First-principles data

Calculations on monoclinic KTiO₃ (space group C2/m) with DFT (r2SCAN) yield a lowest optical phonon frequency at Γ (imaginary shown as negative) of -56.49 cm-1, a ⟨ε_∞⟩ of 4.690 and a mean long-wavelength refractive index of 2.166. With DFT (r2SCAN), we obtain for cubic TaNiCo₄ (space group F4̄3m) a mean atomic volume of 11.9 Å³ per atom. Calculations on Au2ZnSiS4 (space group Pmn21) (-3.6% biaxial strain in the (001) plane, other dimensions held) with DFT (r2SCAN) (remark: without LO-TO splitting) yield an ω_max(Γ) of 536 cm-1. Calculations on Mg4ZnCd3Ga4 (space group P-43m) with DFT (PBEsol) yield a calculated VBM–CBM gap of 0.00 eV. With DFT (r2SCAN), we obtain for monoclinic CaNa₂SiSTe₃ (space group Cm) a m_e* of 0.50 m0. With r2SCAN+SOC, we obtain for Fr2ZnF5 (space group P4/mmm) (+2% uniaxial strain along [110], other dimensions held) (remark: doubtful: the average over energy may be far from the value at the Fermi level itself, and can even change the other way) a D(E) averaged from about 0.2 eV below to about 0.2 eV above E_F of 0.886 states/eV per atom. With PET-OMat-S (machine-learned potential), we obtain for Ta2FeCoCu4 (space group Cmmm) an arithmetic mean of the Voigt and Reuss shear moduli of 46.42 GPa, a Young's modulus E in the Hill approximation of 128.7 GPa, a Poisson's ratio (Hill) of 0.386, a polycrystalline P-wave velocity of 4.609 km/s, a transverse sound velocity v_t of the polycrystalline aggregate of 1.985 km/s and an elastic Debye temperature θ_D of 284.9 K. Calculations on trigonal Th₂NAsO (space group P3m1) ((0001) biaxial strain, ε = +0.5%) with DFT (r2SCAN) yield a mean atomic volume of 20.1 Å³ per atom. With r2SCAN+D3(BJ), we obtain for monoclinic Ca₂PbBr₆ (space group C2/m) a mean atomic volume of 33.5 Å³ per atom. With AM05, we obtain for antifluorite Rh₂As a D(E) averaged from about 0.2 eV below to about 0.2 eV above E_F of 0.350 states/eV per atom and an average v_F of 7.957 10⁵ m/s. With DFT (r2SCAN), we obtain for rhombohedral B₅P₃AsSb (space group R3m) (strained +3.6% in shear between [11̄00] and [0001]) a strain energy of 6.635 meV/atom and a shear stress of 4.384 GPa. Calculations on monoclinic GaAl₃N₃As (space group Pm) (+1.6% [100] uniaxial strain) with DFT (r2SCAN) yield a lowest optical phonon frequency at Γ (imaginary shown as negative) of 97.84 cm-1. With hybrid DFT (HSE06), we obtain for tetragonal Al₃P₂As (space group P4̄m2) a calculated minimum direct band gap of 2.181 eV. With rVV10, we obtain for orthorhombic Cu₂SiS₃ (space group Cmc2₁) (remark: doubtful: it includes the strain energy of another functional's geometry) a formation energy of -0.53 eV/atom. Calculations on hexagonal Ta₄Rh₃ (space group P6/mmm) with DFT (PBEsol) yield a formation energy of -0.39 eV/atom. With hybrid DFT (HSE06), we obtain for tetragonal Al₂Se₅ (space group I4/m) (biaxially strained by +1% in the (001) plane, cell otherwise fixed) a calculated VBM–CBM gap of 2.38 eV.